DFT results

Compound; Space group; System; Functional; Remark; Isotropic hyperfine parameter a(⁶⁹Ga) [MHz]; Ga-69 dipolar hyperfine constant A_dip (A∥ = A_iso + 2A_dip) [MHz]
GaN; -; Pt interstitial, charge +1, spin 1/2, about C1 symmetry, nucleus: Ga with 4 N at 1.89 to 2.10 Å and 1 Pt at 2.45 Å, 2.45 Å from the atom with the most spin; PBEsol on HSE06 geometries; the isotropic part lacks core polarization; -55.0; 2.56
beta-Ga₂O₃; C2/m, monoclinic; Li interstitial complexed with a N atom occupying an O lattice site, charge +1, spin 1/2, on the O site with 3 Ga at a mean 1.87 Å, about C1 symmetry, nucleus: Ga with 4 O at 1.82 to 1.88 Å, 3.41 Å from the atom with the most spin; HSE; the isotropic part lacks core polarization; -6.35; 0.38